{"compound": "ordered TiS0.5Se1.5", "space_group": "Pm", "system": "-1.5% uniaxial strain along [100]", "method": "LDA", "theoretical energy band gap [eV]": 0.00}
{"compound": "PdTe2", "space_group": "P-3m1", "system": "-2.25% uniaxial strain along [0001]", "method": "AM05", "remark": "doubtful: the differences between the cells may be largely numerical noise or rounding; without LO-TO splitting", "highest-frequency Γ mode without LO–TO splitting [cm⁻¹]": 177}